Al3AgLa12 in P4/mmm, No. 123, Ge replacing Al (site 2 of 2), 1/6 substitution | HISS | DOS near EF (about ±0.4 eV): 0.966 states/eV per atom
orthorhombic lanthanum orthotantalate, Au replacing Ta, 1/4 substitution | hybrid DFT (HSE06) | calculated max. energy gap near EF: 2.955 eV | calculated HOMO-LUMO gap: 2.955 eV
wolframite-type gallium orthotantalate, Ca replacing Ga, 1/4 substitution | DFT (r2SCAN) | a: 4.690 Å | length of lattice vector b: 5.655 Å | cell parameter along the c axis: 5.067 Å | mean dopant-site bond length (CN = 6): 2.248 Å | relative variation of the volume per atom: 5.636 %
ordered Hf0.5Ti0.5Rh3 in P4/mmm, No. 123 | r²SCAN+rVV10+SOC | DOS near EF (about ±0.4 eV): 0.837 states/eV per atom
WZn2O4 in C2/c, No. 15, Ag replacing Zn, 1/8 substitution | DFT (r2SCAN) | calculated max. energy gap near EF: 0.589 eV | calculated HOMO-LUMO gap: 0.000 eV
Bi2In6Au in P2/m, No. 10, (100) slab, 13.4 Å thick layer | DFT (LDA) (remark: doubtful: it includes the strain energy of another functional's geometry) | specific surface energy: 0.6 J m-2
Au3Mn, thin (0001)-oriented layer, ca. 9 Å thick, outermost gold exchanged for copper | hybrid DFT (HSE06) (remark: doubtful) | DOS near EF (about ±0.2 eV): 0.302 states/eV per atom | spin polarization P close to the Fermi level: 1.39 %
AgGe2As3 in Cc, No. 9 | DFT-PBEsol | calculated HOMO-LUMO gap: 0.000 eV
AgAuPd2Sc4 in R-3m, No. 166 | TM | DOS near EF (about ±0.4 eV): 0.812 states/eV per atom
CaP4 in P21/c, No. 14, neutral vacancy on the P sublattice (4-fold site), 30-atom cell, Ca-rich growth conditions | DFT-PBEsol | ΔEf: 0.9 eV
MoTa4 in I4/mmm, No. 139, (001) slab, 8.2 Å thick layer | rMS-RPBEl | DOS near EF (about ±0.2 eV): 0.937 states/eV per atom
Al5Cu2 in R-3m, No. 166, neutral vacancy on the Cu sublattice, 49-atom simulation cell | r²SCAN+rVV10 | DOS near EF (about ±0.4 eV): 0.327 states/eV per atom